DFT results

Na as an interstitial at the interface of SiO2 on Si(001), model with a dimer (0.42×10¹⁴ per cm²) was studied in r2SCAN (remark: an idealized interface; this method failed its lab check), where its solute segregation energy ΔE_seg referenced to a bulk-like site in Si equals -3.06 eV.
nitrogen replacing silicon at the interface between PtSi(110) and Si(111) (1.3×10¹⁴/cm²) was studied in HSE06 (remark: another sort of site lies lower; an idealized interface; the same calculation in r2SCAN failed its lab check), where its interfacial segregation energy relative to bulk PtSi equals -3.63 eV.
the In0.5Al0.5P/In0.5Ga0.5P(001) heterostructure with an interfacial P atom replaced by Te (1.55×10¹⁴/cm²) was studied in HSE06, where its interfacial segregation energy relative to bulk In0.5Ga0.5P equals 0.03 eV, its interfacial segregation energy relative to bulk In0.5Al0.5P equals -0.07 eV and its ΔE for solute transfer (bulk In0.5Ga0.5P → bulk In0.5Al0.5P) equals 0.10 eV.
Sn incorporated on Ge or Si sites at the boundary between the Si0.75Ge0.25 layer and the underlying Si(110) (1.19×10¹⁴/cm²) was studied in HSE06 (remark: the alloy is an ordered stand-in), where its solute segregation energy ΔE_seg referenced to a bulk-like site in Si equals -0.02 eV, its interfacial segregation energy relative to bulk Si0.75Ge0.25 equals -0.02 eV, its partition energy in Si0.75Ge0.25 relative to Si equals 0.01 eV and its change in the band offsets of Si0.75Ge0.25 relative to Si equals 0.00 eV.
platinum substitution for titanium at the TiGe2(010)/Ge(001) interface (1.24×10¹⁴/cm²) was studied in HSE06 (remark: another sort of site lies lower; the contact is strongly strained; an idealized interface; the same calculation in r2SCAN failed its lab check), where its interfacial segregation energy relative to bulk TiGe2 equals -1.75 eV.
Ga incorporated on Ge or Si sites at the boundary between the Ge layer and the underlying Si(001) (0.84×10¹⁴/cm²) was studied in r2SCAN, where its solute segregation energy ΔE_seg referenced to a bulk-like site in Si equals -0.46 eV and its solute segregation energy ΔE_seg referenced to a bulk-like site in Ge equals 0.11 eV.
C49-TiSi2(021)/Si(110) interface with Sn substituted for Si (1.19×10¹⁴/cm²) was studied in r2SCAN (remark: the contact is strongly strained; an idealized interface; this method failed its lab check), where its solute segregation energy ΔE_seg referenced to a bulk-like site in Si equals -0.64 eV, its segregation energy E_seg referenced to C49-TiSi2 bulk (negative = favors interface) equals -1.08 eV and its E_bulk(impurity in C49-TiSi2) − E_bulk(impurity in Si) equals 0.45 eV.
C49-TiSi2(010)/Si(001) interface with C substituted for Si (1.69×10¹⁴/cm²) was studied in r2SCAN (remark: another sort of site lies lower; the contact is strongly strained; a lone dopant may differ; an idealized interface; this method failed its lab check), where its solute segregation energy ΔE_seg referenced to a bulk-like site in Si equals -0.77 eV, its segregation energy E_seg referenced to C49-TiSi2 bulk (negative = favors interface) equals -0.68 eV and its E_bulk(impurity in C49-TiSi2) − E_bulk(impurity in Si) equals -0.10 eV.
interfacial O_P in TiN(001)/InP(001) (1.43×10¹⁴/cm²) was studied in r2SCAN (remark: a nearly equal site gives another shift; the reference site may not be converged; a lone dopant may differ; an idealized interface; this method failed its lab check on Si and Ge), where its interfacial segregation energy relative to bulk InP equals -1.37 eV.
a substitutional Mg impurity (Ga or In site) at the In0.25Ga0.75N/GaN(0001) interface (2.85×10¹⁴/cm²) was studied in HSE06, where its interfacial segregation energy relative to bulk GaN equals -0.08 eV, its interfacial segregation energy relative to bulk In0.25Ga0.75N equals -0.01 eV and its ΔE for solute transfer (bulk GaN → bulk In0.25Ga0.75N) equals -0.07 eV.
TiN(111) contact to 4H-SiC(0001) with interstitial Cl at the interface (0.76×10¹⁴/cm²) was studied in r2SCAN (remark: the contact is strongly strained; an idealized interface; this method failed its lab check on Si and Ge), where its segregation energy E_seg referenced to 4H-SiC bulk (negative = favors interface) equals -2.90 eV and its interfacial segregation energy relative to bulk TiN equals -1.21 eV.
Within r2SCAN, antimony replacing silicon at the interface between Er3Si5(0001) and Si(111) (0.65×10¹⁴/cm²) (remark: an idealized interface; this method failed its lab check) is found to have a solute segregation energy ΔE_seg referenced to a bulk-like site in Si of -0.68 eV and an interfacial segregation energy relative to bulk Er3Si5 of 0.28 eV.
W in place of Ti at the interface of C49-TiSi2(010) on Si0.5Ge0.5(001) (1.62×10¹⁴ per cm²) was studied in r2SCAN (remark: an idealized interface; this method failed its lab check), where its segregation energy E_seg referenced to C49-TiSi2 bulk (negative = favors interface) equals -0.87 eV and its change in electron barrier height upon doping equals -0.04 eV.
Within HSE06, Sn incorporated on Ge or Si sites at the boundary between the Ge layer and the underlying Si(001) (1.69×10¹⁴/cm²) is found to have a solute segregation energy ΔE_seg referenced to a bulk-like site in Si of -0.04 eV, a solute segregation energy ΔE_seg referenced to a bulk-like site in Ge of 0.00 eV, a solute energy difference (germanium interior minus silicon interior) of -0.04 eV and a band offset shift (Ge − Si) of -0.01 eV.
Within HSE06, As in place of Ge or Si at the interface of Si on Si0.75Ge0.25(001) (1.66×10¹⁴ per cm²) (remark: the alloy is an ordered stand-in) is found to have an interfacial segregation energy relative to bulk Si0.75Ge0.25 of 0.00 eV, a solute segregation energy ΔE_seg referenced to a bulk-like site in Si of -0.01 eV and a partitioning energy (bulk Si minus bulk Si0.75Ge0.25) of 0.00 eV.
SiO2/Si(111) abrupt interface with Al substituted for Si (1.95×10¹⁴/cm²) was studied in r2SCAN (remark: a nearly equal site gives another shift; a lone dopant may differ; an idealized interface; this method failed its lab check), where its solute segregation energy ΔE_seg referenced to a bulk-like site in Si equals -0.81 eV.
PtSi(110)//Si0.5Ge0.5(111) interface, Bi on Ge/Si site (1.25×10¹⁴/cm²) was studied in HSE06 (remark: the reference site may not be converged; a lone dopant may differ; an idealized interface; the same calculation in r2SCAN failed its lab check), where its interfacial segregation energy relative to bulk Si0.5Ge0.5 equals -1.15 eV, its interfacial segregation energy relative to bulk PtSi equals -2.15 eV and its ΔE for solute transfer (bulk Si0.5Ge0.5 → bulk PtSi) equals 1.00 eV.
a substitutional Ge impurity (Al or In site) at the In0.5Al0.5As/InP(001) interface (1.43×10¹⁴/cm²) was studied in r2SCAN, where its interfacial segregation energy relative to bulk InP equals -0.10 eV, its interfacial segregation energy relative to bulk In0.5Al0.5As equals 0.00 eV and its ΔE for solute transfer (bulk InP → bulk In0.5Al0.5As) equals -0.10 eV.
aluminum replacing silicon at the interface between PdSi(001) and Si(111) (0.65×10¹⁴/cm²) was studied in r2SCAN (remark: an idealized interface; this method failed its lab check), where its solute segregation energy ΔE_seg referenced to a bulk-like site in Si equals -1.99 eV, its interfacial segregation energy relative to bulk PdSi equals -0.13 eV and its change in electron barrier height upon doping equals 0.02 eV.
Within r2SCAN, carbon replacing silicon at the interface between Y3Si5(0001) and Si(111) (1.3×10¹⁴/cm²) (remark: another sort of site lies lower; an idealized interface; this method failed its lab check) is found to have a solute segregation energy ΔE_seg referenced to a bulk-like site in Si of -0.06 eV, an interfacial segregation energy relative to bulk Y3Si5 of -0.57 eV, a partition energy in Y3Si5 relative to Si of 0.51 eV and a change in electron barrier height upon doping of 0.03 eV.
Within r2SCAN, arsenic replacing silicon at the interface between MoSi2(110) and Si(001) (1.12×10¹⁴/cm²) (remark: the reference site may not be converged; an idealized interface; this method failed its lab check) is found to have a solute segregation energy ΔE_seg referenced to a bulk-like site in Si of -0.92 eV, an interfacial segregation energy relative to bulk MoSi2 of -1.47 eV and a partition energy in MoSi2 relative to Si of 0.55 eV.
Within HSE06, Si(001)/NiSi(001) heterointerface with P atoms occupying Si sites (1.12×10¹⁴/cm²) (remark: the contact is strongly strained; the reference site may not be converged; an idealized interface; the same calculation in r2SCAN failed its lab check) is found to have a solute segregation energy ΔE_seg referenced to a bulk-like site in Si of -0.98 eV, an interfacial segregation energy relative to bulk NiSi of -0.96 eV and a partition energy in NiSi relative to Si of -0.01 eV.
F as an interstitial at the interface of In0.25Ga0.75N on GaN(0001) (2.85×10¹⁴ per cm²) was studied in r2SCAN, where its interfacial segregation energy relative to bulk GaN equals -0.65 eV, its interfacial segregation energy relative to bulk In0.25Ga0.75N equals 0.03 eV and its ΔE for solute transfer (bulk GaN → bulk In0.25Ga0.75N) equals -0.69 eV.
Be incorporated on Ge or Si sites at the boundary between the Si0.75Ge0.25 layer and the underlying Si(001) (1.69×10¹⁴/cm²) was studied in r2SCAN (remark: the alloy is an ordered stand-in), where its solute segregation energy ΔE_seg referenced to a bulk-like site in Si equals -0.29 eV, its interfacial segregation energy relative to bulk Si0.75Ge0.25 equals 0.05 eV and its partition energy in Si0.75Ge0.25 relative to Si equals -0.33 eV.